compound, space group, method, calculated minimum direct band gap [eV]
hexagonal AlB3O6, P63/m, HSE06, 8.21